## TlBiTeSe in R3m
r2SCAN+rVV10 results
formation energy from the elements: -0.4 eV per atom

## Ca2Ru2Si2B in C2/m, monoclinic
r²SCAN results
remark: metallic, and in good metals electrons carry most of the heat
B/G: 1.63
P-wave velocity VP: 5.95 km s⁻¹
transverse wave speed cT: 3.46 km s⁻¹
mean sound velocity vm: 3.83 km s⁻¹
T_Debye: 437 K
minimum lattice thermal conductivity: 1.1 W m⁻¹ K⁻¹